According to PET-OMAD-S (machine-learned potential), substitutional aluminum on the germanium site (Al_{Ge}) in WGe2 in No. 139 (1 of 18 replaced) has a substitutional energy of -0.4 eV. At the DFT (PBE) level, GeSb2Se4 in No. 166 shows an a-axis length of 4.011 Å, a lattice parameter c of 37.60 Å, a mass per unit volume of 6.011 g/cc, a mean nearest-neighbor separation of 2.799 Å and a shortest interatomic distance d_min of 2.760 Å. According to DFT (PBE), Cd3Zn3Se3Te2S in No. 8 has an effective mass of electrons of 0.09 m_e. According to r2SCAN meta-GGA, TaZrN in No. 157 has an enthalpy of formation of -1.2 eV atom⁻¹. According to PBE+D3(BJ), a sheet of YNbSe4 in No. 10 (2-layer) has an energy of cleavage of 0.5 J/m^2. According to r²SCAN+rVV10, PbPTe3 in R-3 has a calculated lowest direct band-gap energy E_dir of 1.243 eV. At the DFT (PBE) level, the (010) facet of Cd3SSeTe in No. 44 (t_film = 8.9 Å) shows an electron affinity of 4.3 eV. According to DFT (PBE), the (11-20) facet of NaInS2 in No. 166 (t_film = 5.7 Å) (remark: doubtful: it includes the strain energy of another functional's geometry) has a specific surface energy of 0.5 J/m^2. According to PET-OMat-S (machine-learned potential), NiCo2Ge2 in P3m1 has a lowest zone-center optical phonon frequency (negative if imaginary) of 92.95 cm-1. At the DFT-LDA level, the (100) facet of Ag3Al in No. 59 (t_film = 9.2 Å) (remark: doubtful) shows a near-Fermi-level density of states (DOS, window half-width ≈ 0.2 eV) of 0.328 states/eV per atom. According to r2SCAN meta-GGA, Y4Hf2TiSnO14 in No. 12 has a mass per unit volume of 6.610 g/cc, a mean nearest-neighbor separation of 2.075 Å, an a-axis length of 12.65 Å, a cell length b of 7.322 Å, a lattice parameter c of 7.314 Å and a conventional unit-cell parameter β of 125.1 °. According to PET-OMAD-S (machine-learned potential), a neutral Se-on-S antisite in TaMoSSe3 in P3m1 (24-atom cell, from the pure elements) (remark: doubtful: it includes the strain energy of another functional's geometry) has an E_f of 0.5 eV.